Calculated properties

tetragonal NiSiTh(1 1 0) slab (I4₁md), NM calculation by DFT-r2SCAN => surface energy 1.6 J m⁻²